First-principles data

When tetragonal (P42/nmc) Hf0.5Zr0.5O2 with La on 12.5% of the cation sites and compensating vacancies on 3.12% of the O sites (clamped to the polar phase's (111) plane at +2% biaxial strain, in its own lowest orientation, one quasi-random Hf14Zr14La4O62 cell) is calculated with r2SCAN+rVV10 (remark: the tetragonal cell is distorted, and is tetragonal only on average), the effective coordination number of O is 3.2 and the mean bond length of oxygen atoms is 2.163 Å.

When antipolar orthorhombic Pbca Hf0.5Zr0.5O2 with a gallium cation fraction of 6.25% and a compensating oxygen-vacancy concentration of 1.56% of O sites (epitaxially strained to the (111) plane of the polar phase at -2% biaxial strain, in its own lowest-energy orientation, single Hf15Zr15Ga2O63 SQS) is calculated with r2SCAN+rVV10, the effective coordination number of O is 3.4 and the mean bond length of oxygen atoms is 2.115 Å.

We ran r2SCAN+rVV10 on Hf0.5Zr0.5O2 in the tetragonal P42/nmc phase with 6.25% silicon substitution on the cation sublattice (epitaxially strained to the (111) plane of the polar phase at +3% biaxial strain, in its own lowest-energy orientation, single Hf15Zr15Si2O64 SQS) (remark: the tetragonal cell is distorted, and is tetragonal only on average) and found that its effective coordination number of O is 3.0 and its mean bond length of oxygen atoms is 2.073 Å.

We ran r2SCAN+rVV10 on polar orthorhombic (Pca21) HfO2 with La on 6.25% of the cation sites and Nb on 6.25% of the cation sites ((001) film at -2% biaxial strain, one quasi-random Hf28La2Nb2O64 cell) and found that its effective coordination number of O is 3.3 and its mean bond length of oxygen atoms is 2.115 Å.

When polar orthorhombic (Pca21) Hf0.5Zr0.5O2 with La on 6.25% of the cation sites and compensating vacancies on 1.56% of the O sites ((111) film at +1% biaxial strain, one quasi-random Hf15Zr15La2O63 cell) is calculated with r2SCAN+rVV10, the effective coordination number of O is 3.3 and the mean bond length of oxygen atoms is 2.147 Å.

When polar orthorhombic (Pca21) Hf0.75Zr0.25O2 with La on 12.5% of the cation sites and compensating vacancies on 3.12% of the O sites (stress-free, one quasi-random Hf21Zr7La4O62 cell) is calculated with r2SCAN+rVV10, the effective coordination number of O is 3.2 and the mean bond length of oxygen atoms is 2.140 Å.

When indium and tantalum co-doped tetragonal-phase ZrO2 (P42/nmc), at 6.25% and 6.25% of cation sites, respectively (unstressed, disorder represented by a single Zr28In2Ta2O64 quasirandom cell) is calculated with r2SCAN+rVV10, the effective coordination number of O is 3.2 and the mean bond length of oxygen atoms is 2.137 Å.

When aluminum and tungsten co-doped ZrO2, monoclinic P21/c polymorph, 6.25% and 3.12% of cation sites respectively (unstressed, disorder represented by a single Zr29Al2WO64 quasirandom cell) is calculated with r2SCAN+rVV10, the effective coordination number of O is 3.3 and the mean bond length of oxygen atoms is 2.113 Å.

When Hf0.5Zr0.5O2:La (Pca2₁, 18.8% cation-site substitution, 4.69% of O sites vacant for charge balance) (unstressed, disorder represented by a single Hf13Zr13La6O61 quasirandom cell) is calculated with r2SCAN+rVV10 (remark: the polar phase is strongly distorted), the effective coordination number of O is 3.2 and the mean bond length of oxygen atoms is 2.157 Å.

We ran r2SCAN+rVV10 on Hf0.5Zr0.5O2 in the tetragonal P42/nmc structure with Mg replacing 3.12% of the cations, charge-balanced by vacancies on 1.56% of the O sites (epitaxially strained to the (001) plane of the polar phase at +1% biaxial strain, in its own lowest-energy orientation, single Zr16Hf15MgO63 SQS) (remark: the tetragonal cell is distorted, and is tetragonal only on average) and found that its effective coordination number of O is 3.2 and its mean bond length of oxygen atoms is 2.135 Å.

We ran r2SCAN+rVV10 on tetragonal (P42/nmc) ZrO2 with Gd on 3.12% of the cation sites, Sc on 3.12% of the cation sites and compensating vacancies on 1.56% of the O sites (stress-free, one quasi-random Zr30GdScO63 cell) and found that its effective coordination number of O is 3.4 and its mean bond length of oxygen atoms is 2.160 Å.

When antipolar orthorhombic (Pbca) ZrO2 with Y on 6.25% of the cation sites, Sc on 6.25% of the cation sites and compensating vacancies on 3.12% of the O sites (stress-free, one quasi-random Zr28Y2Sc2O62 cell) is calculated with r2SCAN+rVV10, the effective coordination number of O is 3.4 and the mean bond length of oxygen atoms is 2.147 Å.